Calculated properties

Within r2SCAN+U, Li3Fe2O5 [P-1] is found to have a formation energy of -1.81 eV/atom. Within PBE, CsAu5Se3 [P-3m1] is found to have a formation energy of -0.30 eV/atom. Within r2SCAN, Sr2Pt2In [Cmmm] is found to have a magnetic moment per atom of 0.00 Bohr magnetons per atom. Within PBE, sodium ozonide [Imm2] is found to have a theoretical VBM–CBM gap of 1.05 eV. Within r2SCAN, Ru2B9N9 [R3m] is found to have a theoretical VBM–CBM gap of 0.00 eV. LiBeH3 [Cc] was studied in r2SCAN, where its magnetic moment per atom equals 0.00 Bohr magnetons per atom. Within r2SCAN+rVV10, TlBeF3 [Pnma] is found to have a formation energy of -2.92 eV/atom. Ne2Tl2Ca7O8 [P-3m1] was studied in r2SCAN+rVV10, where its mass density equals 4.67 g/cm3 and its E_coh equals 4.79 eV/atom. Within r2SCAN+U, NiScO3 [C2/m] is found to have a formation energy of -2.29 eV/atom. Within a learned potential, harmonic, on a structure that the potential relaxed and DFT didn't, ordered Cs0.8K0.2Br [I-4m2] is found to have a wavenumber of the lowest-lying q = 0 optical phonon computed with an ML potential (negative for an unstable mode) of -7 cm⁻¹, a highest Γ-point phonon frequency without LO-TO splitting (machine-learning potential) of 191 cm⁻¹, a lowest phonon frequency at cell-doubling wavevectors from a machine-learning potential (negative if imaginary) of -11 cm⁻¹, a wavenumber of the largest imaginary mode from a machine-learned force field (written as negative, 0 if absent) of -11 cm⁻¹ and a maximum phonon frequency (machine-learning potential) of 200 cm⁻¹. Within r2SCAN, Mn3Cu3GeAs2 [Pmmn] is found to have a V/N of 14.8 Å³/atom. Within r2SCAN, Ba3Zr2Os2O12 [Pn-3m] is found to have a mass density of 7.21 g/cm3 and an E_coh of 6.24 eV/atom. In the lab, Mg3As2 (cubic, Ia-3) shows a band gap of 2.6 eV. beta-magnesium arsenide was studied in PBE, where its theoretical VBM–CBM gap equals 0.86 eV. MoRh2B2 [Cc] was studied in r2SCAN, where its magnetic moment per atom equals 0.00 Bohr magnetons per atom. CaC2 [P3121] was studied in HSE06, where its theoretical VBM–CBM gap equals 4.46 eV. Within PBE, Cd2As3I [C2/c] is found to have a mass density of 5.69 g/cm3, a signed distance to the hull of all other phases (positive above) of 3 meV/atom and an E_coh of 2.17 eV/atom.